Simulation summary

orthorhombic Li2GeO3 [Cmc21] ((010) in-plane biaxial strain of +0.5%) was studied in rigid-ion Morse (force field), where its ΔE vs. the undeformed cell equals 0.180 meV per atom and its average in-plane stress (σxx + σyy)/2 (tensile > 0) equals 0.545 GPa. Within SevenNet-l3i5 (machine-learned potential), Ta3NbO10 [Amm2] (+1.6% biaxial strain in the (001) plane) is found to have a ΔE vs. the undeformed cell of 4.768 meV per atom and an average in-plane stress (σxx + σyy)/2 (tensile > 0) of 2.663 GPa. Within PET-MAD-S 1.6 (machine-learned potential), trigonal ordered Al0.5Ga0.5N [P3m1] (under biaxial strain of -3% in the (11-20) plane, other dimensions fixed) is found to have a ΔE vs. the undeformed cell of 30.20 meV per atom and an average in-plane stress (σxx + σyy)/2 (tensile > 0) of -15.65 GPa. w-BAs ((0001) in-plane biaxial strain of -2.4%) was studied in GFN1-xTB (tight binding), where its ΔE vs. the undeformed cell equals 20.93 meV per atom and its average in-plane stress (σxx + σyy)/2 (tensile > 0) equals -11.26 GPa. Within PET-OMat-S (machine-learned potential), cubic Fe7Co [Im-3m] ((001) in-plane biaxial strain of +2.4%) is found to have a ΔE vs. the undeformed cell of 10.06 meV per atom and an average in-plane stress (σxx + σyy)/2 (tensile > 0) of 5.692 GPa. trigonal ordered Si0.5Ge0.25Sn0.25 [P3m1] ((0001) in-plane biaxial strain of +3%) was studied in GFN1-xTB (tight binding), where its ΔE vs. the undeformed cell equals 16.56 meV per atom and its average in-plane stress (σxx + σyy)/2 (tensile > 0) equals 3.376 GPa. Within SevenNet-l3i5 (machine-learned potential), Ta2NbWMo2 [Cmm2] (-1% biaxial strain in the (100) plane) is found to have a ΔE vs. the undeformed cell of 2.454 meV per atom and an average in-plane stress (σxx + σyy)/2 (tensile > 0) of -2.296 GPa. Within PET-OMat-S (machine-learned potential), trigonal CoCu [P3m1] ((0001) in-plane biaxial strain of +0.5%) is found to have a ΔE vs. the undeformed cell of 0.619 meV per atom and an average in-plane stress (σxx + σyy)/2 (tensile > 0) of 1.719 GPa. monoclinic Hf2Sn2S7Se [Cm] (uniaxial strain ∥ [001]: +1%) was studied in DFT (r2SCAN), where its ΔE vs. the undeformed cell equals 0.440 meV per atom and its uniaxial stress σ (positive in tension) equals 0.667 GPa. orthorhombic ZnInAlO4 [Imma] ([100], [001] shear strain component = +2.25%) was studied in PET-OMAD-S (machine-learned potential), where its ΔE vs. the undeformed cell equals 1.792 meV per atom and its stress in shear equals 2.280 GPa. Within DFT (PBEsol), a 2D form of Sb2SeTe2 (both in-plane lattice constants changed by +3.6%) is found to have a ΔE vs. the undeformed cell of 18.48 meV per atom and a mean in-plane 2D stress (positive = tensile) of 2.598 N/m. Within PET-MAD-S 1.6+D3(BJ) (machine-learned potential), monoclinic In5GaP2Sb4 [Cm] ((001) in-plane biaxial strain of +2%) is found to have a ΔE vs. the undeformed cell of 7.897 meV per atom and an average in-plane stress (σxx + σyy)/2 (tensile > 0) of 2.021 GPa. Within SevenNet-0 (machine-learned potential), orthorhombic Ni2AlAs [Pmc21] ((100) in-plane biaxial strain of +1%) is found to have a ΔE vs. the undeformed cell of 0.679 meV per atom and an average in-plane stress (σxx + σyy)/2 (tensile > 0) of 0.823 GPa. Within PBE+D4, wurtzite AlSb [P63mc] (under biaxial strain of +2.4% in the (0001) plane, other dimensions fixed) is found to have a ΔE vs. the undeformed cell of 13.37 meV per atom and an average in-plane stress (σxx + σyy)/2 (tensile > 0) of 2.893 GPa. Within SevenNet-l3i5 (machine-learned potential), monoclinic CoAu2CuSn4 [P2/m] (uniaxial strain ∥ [001]: +0.75%) is found to have a ΔE vs. the undeformed cell of 0.177 meV per atom and a uniaxial stress σ (positive in tension) of 0.358 GPa. Within MACE-MPA-0 (machine-learned potential), hexagonal Y2ScAlO6 [P-6m2] (under biaxial strain of +1% in the (0001) plane, other dimensions fixed) is found to have a ΔE vs. the undeformed cell of 2.574 meV per atom and an average in-plane stress (σxx + σyy)/2 (tensile > 0) of 3.107 GPa.